First-principles data

high-temperature Ru2Ge3, (112)-oriented surface by PET-MAD, on structures that it relaxed and DFT didn't (remark: on (112), with the saddle 0.92 eV below the gas) -> H2S dissociation barrier starting from the gas-phase molecule, with energies and relaxed structures from a machine-learned interatomic potential 0.00 eV
MgCdSn2As4 (I-4) by G0W0 from r²SCAN (with r²SCAN's spin-orbit coupling added) -> calculated min. direct gap (G0W0, incl. SOC) 0.82 eV, calculated difference between the direct and fundamental band gaps (G0W0+SOC) 0.00 eV
PbGe4Te4Se (R3m, #160) by DFT-HSE06 -> calculated direct gap Eg^dir 0.92 eV, calculated band gap with SOC 0.61 eV
B16BiAs8P7 (I-4, #82), (100)-oriented surface by DFT-r2SCAN -> electron work function 5.1 eV
MnCoCuGe2 (Pmma, #51) by DFT-r2SCAN -> enthalpy of formation -0.1 eV/atom
HfNiSi (Pnma, #62), (112)-oriented surface, ISPIN = 1 by DFT-r2SCAN -> γ_surf 2.3 J/m^2
Rb2Ga4O7 (P-31m, #162) by DFT-r2SCAN -> compression modulus 143 GPa
PrEu (P-6m2, #187) by DFT-r2SCAN -> crystallographic density Dx 6.36 g cm⁻³, formation energy ΔEcp relative to the most competing phases 13 meV atom⁻¹, DOS at the Fermi level 1.34 per eV per atom
Ta4ZnB (P4/mcc), (112) surface by DFT-r2SCAN -> γ_surf 3.0 J/m^2
Nb3Be3Ga2 (Cmcm), (010) surface by DFT-r2SCAN (remark: on (010), with the saddle 0.74 eV below the gas) -> r2SCAN activation energy for H2O dissociation from the gas phase 0.00 eV
Sc2Ni3Si (P63/mmc) by DFT-r2SCAN -> crystallographic density Dx 5.98 g cm⁻³, formation energy ΔEcp relative to the most competing phases -37 meV atom⁻¹, E_coh 5.18 eV/atom, DOS at the Fermi level 0.45 per eV per atom
Sc5Ru3 (P63/mcm, #193) by DFT-PBEsol -> compression modulus 107 GPa